DFT results

formula	case	method	remark	result
bare Ru(0001)	reaction [C2H3O2]* + Ti(NMe2)4 → NMe2* + [C2H3O2]Ti(NMe2)3* (Ti(NMe2)4 = tetrakis(dimethylamido)titanium) at a full inhibitor layer of acetic acid (bound by AcOH → C2H3O2* + ½ H2; 7.6 per nm²), 1.57 nm² cell, gas at 10 Pa	transition-state theory on r²SCAN+rVV10	not checked against measurements; a surface atom is drawn up, over an unknown barrier; from a constrained structure, not a true saddle; with estimated vibrations	lg(A/s⁻¹) for the forward reaction of the adsorbed reactant, T = 250 °C 8.1; log k (base 10, k in s⁻¹) for the surface reaction from the adsorbed state at 250 °C -49.8
amorphous HfO2 with 6.7 OH per nm²	reaction HfCl4 → HfCl3* + Cl* at a full inhibitor layer of 3-hexyne (bound by hexyne + H* → C6H11*; 2.5 per nm²), 1.19 nm² cell, gas at 10 Pa	transition-state theory on r²SCAN+rVV10	not checked against measurements; a lower path may exist; from a constrained structure, not a true saddle; includes a rearrangement of the surface; one patch of a glass that a learned potential made; the top may be a constrained point on the way into the layer; with estimated vibrations	lg(A/s⁻¹) for the forward reaction of the adsorbed reactant, T = 250 °C 12.9; log k (base 10, k in s⁻¹) for the surface reaction from the adsorbed state at 250 °C -3.0
clean (100) surface of TiN	reaction TiCl4 → TiCl3* + Cl* at a full inhibitor layer of acetylacetone (enol) (bound by Hacac → C5H7O2* + ½ H2; 3.4 per nm²), 1.78 nm² cell, gas at 10 Pa	transition-state theory on r²SCAN+rVV10	not checked against measurements; the adsorbed precursor is ionized, so this holds only at about one per cell; with estimated vibrations	lg(A/s⁻¹) for the forward reaction of the adsorbed reactant, T = 250 °C 11.1; log k (base 10, k in s⁻¹) for the surface reaction from the adsorbed state at 250 °C -2.1
amorphous SiO2 with 4.1 OH per nm²	reaction WF6 → WF5* + F* at a full inhibitor layer of bis(dimethylamino)dimethylsilane (bound by SiMe2(NMe2)2 + H* → SiC4H12N* + C2H7N; 2.1 per nm²), less one molecule per cell,, 1.45 nm² cell, gas at 10 Pa	transition-state theory on r²SCAN+rVV10	not checked against measurements; one patch of a glass that a learned potential made; the reference layer relaxed to a lower form; the slab has a lower form; with estimated vibrations	lg(A/s⁻¹) for the forward reaction of the adsorbed reactant, T = 400 °C 10.6; log k (base 10, k in s⁻¹) for the surface reaction from the adsorbed state at 400 °C -1.4
bare Mo(110) surface	reaction [C6H5O]* + MoO2Cl2 → Cl* + [C6H5O]MoO2Cl* at a full inhibitor layer of phenol (bound by phenol → C6H5O* + ½ H2; 2.6 per nm²), 1.54 nm² cell, gas at 10 Pa	transition-state theory on r²SCAN+rVV10	not checked against measurements; from a constrained structure, not a true saddle; the top may be a constrained point on the way into the layer; with estimated vibrations	lg(A/s⁻¹) for the forward reaction of the adsorbed reactant, T = 400 °C 13.2; log k (base 10, k in s⁻¹) for the surface reaction from the adsorbed state at 400 °C 3.3
amorphous Si3N4 with 4.3 NH2 and 4.3 NH per nm²	reaction N-H* + MoO2Cl2 → N-MoO2Cl* + HCl at a full inhibitor layer of benzotriazole (bound by benzotriazole + NH2* → C6H4N3* + NH3; 3.4 per nm²), 1.16 nm² cell, gas at 10 Pa	transition-state theory on r²SCAN+rVV10	not checked against measurements; a higher saddle may lie on the way; an unconfirmed saddle; its edge-sharing tetrahedra may be unusually reactive; one patch of a glass that a learned potential made; the slab has a lower form; with estimated vibrations	lg(A/s⁻¹) for the forward reaction of the adsorbed reactant, T = 400 °C 13.2; log k (base 10, k in s⁻¹) for the surface reaction from the adsorbed state at 400 °C -0.1
bare W(110) surface	reaction AlMe2(OiPr) → AlMe(OiPr)* + Me* (AlMe2(OiPr) = isopropoxodimethylaluminium) at a full inhibitor layer of acetic acid (bound by AcOH → C2H3O2* + ½ H2; 7.4 per nm²), 1.48 nm² cell, gas at 10 Pa	transition-state theory on r²SCAN+rVV10	not checked against measurements; from a constrained structure, not a true saddle; the inhibitors move aside, over an unknown barrier; with estimated vibrations	lg(A/s⁻¹) for the forward reaction of the adsorbed reactant, T = 250 °C 13.1; log k (base 10, k in s⁻¹) for the surface reaction from the adsorbed state at 250 °C -52.5
bare Cu(100) surface	reaction aniline → C6H6N* + H* (by C-H scission), 1.01 nm² cell, gas at 10 Pa	transition-state theory on r²SCAN+rVV10	this method missed its lab check on sticking probabilities; with estimated vibrations	lg(A/s⁻¹) for the forward reaction of the adsorbed reactant, T = 250 °C 12.9; log k (base 10, k in s⁻¹) for the surface reaction from the adsorbed state at 250 °C 0.6